Computed values

| Crystal | Symmetry | System | Functional | Remark | Formation enthalpy [eV per atom] | expt. |
|---|---|---|---|---|---|---|
| MoSeTe | Pm | - | DFT-PBEsol | doubtful: it includes the strain energy of another functional's geometry | -0.49 | - |
| ordered W₀.₅Mo₀.₅S₂ | P6̄m2, #187 | - | rev-vdW-DF2 | - | -1.00 | - |
| TaWSe4 | P-6m2 | - | DFT-PBE | doubtful: it includes the strain energy of another functional's geometry | -0.65 | - |
| SnSi3C2Ge2 | P3m1 | - | PW91 | doubtful: it includes the strain energy of another functional's geometry | 0.15 | - |
| Li4AgCuBi2 | R3m | - | PET-MAD-S 1.6 (machine-learned potential) | - | -0.36 | - |
| MoRe₆Co | P6̄m2, #187 | - | DFT-PBEsol | - | 0.06 | - |
| Cd₃Mg₃S₅Se | P3m1, #156 | - | MACE-MPA-0 (machine-learned potential) | - | -1.00 | - |
| W₂F₅ | Imma, #74 | - | DFT-PBE | doubtful: a missing or small moment may come from starting with too little spin, or none | -1.31 | - |
| LaFeAl2O6 | R32 | - | DFT (r2SCAN) | not the ground state; doubtful: it includes the strain energy of another functional's geometry | -2.93 | - |
| Mo2TiN3 | P-6m2 | - | DFT-PBE | doubtful: it includes the strain energy of another functional's geometry | -0.79 | - |
| In2GaSb3 | Imm2 | - | WC | - | -0.09 | - |
| Ti₂Fe₄InAs | R3̄m, #166 | - | DFT-PBE | - | -0.23 | - |
| CsTi₂CP | P4mm, #99 | - | PET-OMAD-S (machine-learned potential) | - | -0.43 | - |
| ordered Na₀.₇₅Rb₀.₂₅F | Cmmm, #65 | Imma order with 42% unlike pairs | MS2 | doubtful: it includes the strain energy of another functional's geometry | -2.55 | - |
| cerium nickel borocarbide | I4/mmm, #139 | - | DFT-PBEsol | - | -0.50 | - |
| CsCl-type MnHg | Pm3̄m, #221 | - | DFT (LDA) | doubtful: it includes the strain energy of another functional's geometry | 0.51 | formation enthalpy = -1 kcal/mol, or -0.0217 eV/atom |
| quartz-type germania | - | - | DFT-PBE | doubtful: it includes the strain energy of another functional's geometry | -1.55 | formation enthalpy = -551 kJ/mol (hexagonal, 298 K) |
| calcium nitride fluoride | P3̄m1, #164 | - | LAK | - | -2.13 | - |
| SrHfSb2Se2 | P4mm | - | DFT-PBE | - | -0.92 | - |
| WSSe | P3m1, #156 | - | r2SCAN+rVV10 | - | -0.79 | - |
| Tl₂CdSe₂O₆ | R3̄m, #166 | - | MACE-MPA-0 (machine-learned potential) | - | -1.08 | - |
| YInN₂ | P4/mmm, #123 | - | DFT-PBEsol | - | -0.84 | - |
| SnGe₂C₃ | Cc, #9 | Cc order | PET-MAD-S 1.6 (machine-learned potential) | - | 0.51 | - |
| ordered In₀.₅Al₀.₅N | P3m1, #156 | - | DFT-PBE | doubtful: it includes the strain energy of another functional's geometry | -0.54 | - |